| crystal | system | method | remark | result |
|---|---|---|---|---|
| Si36F8O68 model of FSG (SiOF) containing 7 atom % F | one Xe atom, at one cell's bottleneck, in a ring of 10 Si and 10 O atoms, centred 1.55 Å from the nearest atom of the undisturbed glass, closest contact Xe to F 2.80 Å, at the transition state | r²SCAN+rVV10 | the glass is a bond-switching model | net atomic charge on Xe (Bader) 0.08 e; maximum displacement magnitude among the glass matrix atoms 1.26 Å; ΔE_strain of the amorphous host 1.20 eV |
| hydroxylated hexagonal La2O3(0001), with 10.0 OH per nm² | Xe atom (no bond to the surface) of reacted XeF2 (split into Xe (with no bond to the surface) and 2 × F (on La)), coverage 0.83 per nm² | r²SCAN on r²SCAN+rVV10 geometries | one of several forms of this termination; the surface is metastable, as it has a lower form; other products may be lower | net Bader charge of the xenon atom in the ground state 0.02 e |